Crystal  Symmetry  System  Functional  Remark  Result
CsLiInBi  R3m, #160  -  r2SCAN  -  elastic constant C13 9.63 GPa; elastic constant C33 27.64 GPa; elastic constant C44 11.19 GPa; Poisson's ratio (Hill average) 0.254; longitudinal speed of sound in a polycrystal 2.460 km/s; transverse speed of sound in a polycrystal 1.412 km/s
W2CoPt2Si4  P3m1  -  SevenNet-l3i5 (machine-learned potential)  -  elastic constant C44 47.39 GPa; Poisson's ratio (Hill average) 0.434; longitudinal speed of sound in a polycrystal 4.418 km/s; transverse speed of sound in a polycrystal 1.508 km/s; elastic Debye temperature 203.1 K
Ni2Cu2InSn  P-6m2, #187  -  WC  doubtful: it includes the strain energy of another functional's geometry  formation energy -0.04 eV per atom
La3Y2ScO9  P3m1, #156  -  BEEF-vdW  doubtful: it includes the strain energy of another functional's geometry  formation energy -3.47 eV per atom
Pb4SbAsBr2  I-4m2, #119  -  r2SCAN  -  formation energy -0.46 eV per atom
Ag9Cu3Sn4  Pm, #6  -4.5% (010) biaxial strain, out-of-plane dimension fixed  PBEsol  -  density of states within about 0.4 eV of the Fermi level 0.232 states/eV per atom; mean in-plane stress, positive in tension -14.21 GPa
U4ReOsAl6  P-3m1, #164  uniaxial strain ε = +4.5% along [0001]  PBEsol  -  density of states within about 0.4 eV of the Fermi level 1.589 states/eV per atom; spin polarisation near the Fermi level 38.92 %; largest spin moment on one atom 1.783 μB; energy relative to the unstrained cell 19.34 meV/atom; uniaxial stress, positive in tension 7.892 GPa
Cs2Ag2ZrSe4  C222, #21  -  HSE06  -  formation energy -1.16 eV per atom
IrInS4  P2/m  on the lattice of IrAuS4  PBEsol  -  shear modulus (Hill average) 27.85 GPa; Young's modulus (Hill average) 70.56 GPa; Poisson's ratio (Hill average) 0.267; longitudinal speed of sound in a polycrystal 3.640 km/s; transverse speed of sound in a polycrystal 2.053 km/s; elastic Debye temperature 258.3 K
Hf2Ir2Co2InGa  P-4m2, #115  -  PET-OMat-S (machine-learned potential)  -  formation energy -0.51 eV per atom
HfMoSi2C4  P3m1, #156  in the TiMoSi2C4 lattice  r2SCAN  -  mean distance to the nearest neighbour 1.910 Å; mean distance from the Hf site to its 4 nearest neighbours 2.080 Å
Ni8Cd  I4/mmm, #139  -  LDA  -  computed band gap 0.00 eV
Y4Pd3Pt  P4/mmm, #123  -  OFR2  -  density of states within about 0.2 eV of the Fermi level 0.575 states/eV per atom
Ga6N2P3As  P3m1, #156  applied [1-100]–[0001] shear of +4.5%  r2SCAN  -  energy relative to the unstrained cell 5.588 meV/atom; shear stress 2.220 GPa
BaMg2Au3  P4/mmm, #123  -  PET-OMat-S (machine-learned potential)  -  volume 22.3 Å³ per atom
Ru4NiRh3Co6  Pm, #6  -  r2SCAN  doubtful  volume 12.5 Å³ per atom
FeCoPd4Ni10  C2/m  -1% uniaxial strain along [010]  PBEsol  -  volume 11.7 Å³ per atom
Zn4SeTe2S  Cm  -  HSE06  -  volume 25.1 Å³ per atom
Ge2Si3  Imma  -2% biaxial strain in the (010) plane  r2SCAN  doubtful: the gap is so narrow that the bands may be inverted  hole mass (harmonic mean over directions) 0.175 m_e
NiAgCu2  P2/m, #10  -  SevenNet-0 (machine-learned potential)  -  formation energy 0.15 eV per atom
Y4AlSb5  I4/m, #87  -  HSE06  doubtful: it includes the strain energy of another functional's geometry  formation energy -1.01 eV per atom
DyMnSb2  P4/nmm, #129  -  PET-OMat-S (machine-learned potential)  -  lowest optical phonon at the zone centre (negative if imaginary) 56.17 cm⁻¹
Mn2Ru2PdPt5Ni6  Fmm2, #42  -  r2SCAN  -  volume 13.5 Å³ per atom
Y2PdAg  Fm-3m, #225  in the Sc2PdAg lattice  r2SCAN  -  elastic constant C44 57.21 GPa; Poisson's ratio (Hill average) 0.387; longitudinal speed of sound in a polycrystal 5.111 km/s; transverse speed of sound in a polycrystal 2.196 km/s; elastic Debye temperature 277.4 K
Nb2WMo  Fm-3m  -  PBEsol  without LO-TO splitting  highest zone-center phonon frequency 250 cm⁻¹
Sr4Au3Sb  I4/mmm, #139  -  BEEF-vdW  -  volume 30.7 Å³ per atom
ScPt3Ge  P4mm, #99  -  PBEsol  -  formation energy -0.82 eV per atom
Zr2Te  Cmcm  +3% biaxial strain in the (010) plane  r2SCAN  -  volume 23.2 Å³ per atom
Pb2BiTaO6  C2/m, #12  (100) biaxial strain, ε = -3%  rev-vdW-DF2  doubtful  mean electron effective mass 0.50 electron masses
Pt4Ni5  I4/m, #87  -  EAM (force field)  -  lowest optical phonon at the zone centre (negative if imaginary) -33.85 cm⁻¹
Zr3CrAl2C2  P3m1, #156  -  PET-OMat-S (machine-learned potential)  -  elastic constant C44 93.03 GPa; Poisson's ratio (Hill average) 0.223; longitudinal speed of sound in a polycrystal 6.675 km/s; transverse speed of sound in a polycrystal 3.988 km/s; elastic Debye temperature 523.3 K
Cr2Fe3Sn3  Pmmm, #47  -  SevenNet-0 (machine-learned potential)  -  formation energy 0.21 eV per atom